Simulation summary

Within PET-OMat-S (machine-learned potential), Pb2Hg6Se4Te3S [Fmm2] is found to have an enthalpy of formation of -0.2 eV/atom.